Os1 Se6 [P1̄, No. 2] / r2SCAN+rVV10 / D_calc: 7.12 g/cm³ / energy relative to competing phases: 157 meV atom⁻¹ / crystal binding energy relative to isolated atoms: 3.51 eV atom⁻¹ / density of states at the Fermi level: 0.18 per eV per atom
Cu3 Nb1 Te4 [P4̄2m, No. 111] / r2SCAN+rVV10 / enthalpy of formation: -0.16 eV atom⁻¹
Sr2Ca2Ru5Os3As8 [P2] / r²SCAN / bulk modulus B_0: 77 GPa
As3 La1 Li6 [R3m, No. 160] / r²SCAN / D_calc: 3.57 g/cm³ / energy relative to competing phases: 26 meV atom⁻¹ / crystal binding energy relative to isolated atoms: 3.21 eV atom⁻¹
C6 Mn20 V3 [I4/mmm, No. 139] / r²SCAN / bulk modulus B_0: 132 GPa
Ge1 In2 Pt1 S5 [C2/m, No. 12] / r2SCAN+rVV10 / enthalpy of formation: -0.57 eV atom⁻¹
Ag2NiF4 [Pbam] / HSE06 (remark: the magnetic order is undecided) / magnetic moment per atom: 0.00 μB/atom
O6 Ru2 V1 [P2₁/c, No. 14] / r2SCAN+U / enthalpy of formation: -1.68 eV atom⁻¹
Ba1 O6 Re2 Sr1(111) slab [Fm3̄m, No. 225] / r²SCAN (remark: may be polar) / surface energy per unit area: 1.40 J/m2
Cl12 Os1 Te2 [P1̄, No. 2] / r2SCAN+rVV10 / calculated bandgap: 0.38 eV
Be1 Sb2 Si2 [I4̄, No. 82] / r2SCAN+rVV10 / mean atomic volume: 23.4 Å^3/atom
C1 Mn1 Mo1 [Fdd2, No. 43] / r²SCAN / bulk modulus B_0: 194 GPa